product complex of the gas-phase ligand exchange Ir(acac)(CO)2 + BH3 → IrH(CO)2 + BH2OC(CH3)(CHC(CH3)(O)), singlet; acac: acetylacetonate | r2SCAN-D4//ωB97X-D3(BJ) (remark: not checked against measurements) | H(298 K) − ΣH(free reactants, 298 K) -113.9 kJ/mol